First-principles data

the reaction Cu(hfac)2(g) + CH3CH(CH3)OH(g) → Cu(s) + 2 Hhfac(g) + CH3C(CH3)O(g) (Hhfac: hexafluoroacetylacetone (enol), hfac: hexafluoroacetylacetonate) was studied in RPBE//rev-vdW-DF2 (remark: this method missed its lab check, putting depositions too far uphill), where its electronic reaction energy equals -0.40 eV, its reaction free energy with each gas at 1 bar (200 °C) equals -1.47 eV, its reaction free energy with each gas at 1 bar (300 °C) equals -1.67 eV and its reaction free energy with each gas at 1 bar (400 °C) equals -1.87 eV.
A surface Hf atom (bonded to 6 O, and to O of the adsorbate; 2.0 Å below the adsorbate-free surface's top heavy atom) beside intact adsorbed MeOH on hydroxylated monoclinic HfO2(-111), with 2.3 terminal OH, 2.3 bridging OH and 2.3 H2O per nm² (coverage 0.76 per nm²) was studied in PBEsol ΔSCF on r²SCAN+rVV10 geometries (remark: its lab check passed, but had no case like this; its calibration, in a metal, may not carry over; less sure for a transition metal in a compound), where its core-level Hf 4f7/2 binding energy (from the vacuum level of the adsorbate-free surface, calibrated to one measured line) equals 20.76 eV.